When a defect pair of copper at an interstitial site and substitutional tin on the hafnium site (Cu_{i}–Sn_{Hf}) in baddeleyite-type HfO2 (charge +2, spin 1/2, about C1 symmetry, nucleus: Hf with 7 O at 2.05 to 2.21 Å, 2.96 Å from the atom with the most spin) is calculated with r²SCAN on HSE06 geometries (remark: hardly checked against measurements for such a metal; the isotropic part lacks core polarization), the ¹⁷⁷Hf isotropic hyperfine parameter a_iso is -4.44 MHz and the ¹⁷⁷Hf dipolar HFC A_dip (A∥ = A_iso + 2A_dip) is 0.17 MHz.
We ran r²SCAN on HSE06 geometries on F on O's site next to La on Zr's site in HfZrO4 (Pc) (polar orthorhombic phase, Hf and Zr in alternate (001) planes, charge -1, spin 1/2, on the O site with 1 Hf and 2 Zr at a mean 2.11 Å, about C1 symmetry, nucleus: Hf with 7 O at 2.04 to 2.25 Å, 3.48 Å from the atom with the most spin) (remark: hardly checked against measurements for such a metal; this charge is never the stable one; the isotropic part lacks core polarization) and found that its ¹⁷⁷Hf isotropic hyperfine parameter a_iso is 9.07 MHz and its ¹⁷⁷Hf dipolar HFC A_dip (A∥ = A_iso + 2A_dip) is -0.36 MHz.